Simulation summary

Formula & Case & Theory & Remark & Result \\
\hline
MnP-type NiSi(010) / 7 atomic planes of N-terminated rock-salt TiN(111) / bcc Mo(110) junction & layers bottom-up, 5:19:20 surface cells, max. strain 3%, close-packed directions parallel & r²SCAN & an idealized interface; a lower structure may exist & net charge per unit area of the bottom NiSi from Bader analysis 10.1 e/nm²; Bader charge transfer per unit area, TiN (positive when the TiN donates electrons) -20.2 e/nm²; top Mo net Bader charge per unit interface area 10.1 e/nm² \\
MnP-type NiSi(010) / 4 atomic planes of bcc Mo(110) / MnP-type NiSi(010) junction & written from the bottom layer up, lattice-matched with 3:13:3 surface cells, strains up to 3.3%, close-packed rows misoriented by 1° at the lower interface and 1° at the upper & r²SCAN & an idealized interface; a lower structure may exist & net charge per unit area of the bottom NiSi from Bader analysis -2.5 e/nm²; areal Bader charge density of the Mo 5.0 e/nm²; Q$_{Bader}$/A of the upper NiSi -2.5 e/nm² \\